ordered Hf$_{0.5}$Ti$_{0.5}$Si$_{1.5}$Ge$_{0.5}$ (space group Cm, No. 8), Mo$_{\mathrm{Ti}}$ (site 1 of 2), 1 in 4; PBEsol; ΔE$_{sub}$ 1.58 eV